r²SCAN-L predicts that Zr substituting for Ca in CaCu2O3 (Pmmn) (1 in 8) (remark: doubtful: it includes the strain energy of another functional's geometry) has a ΔE_sub of -2.09 eV.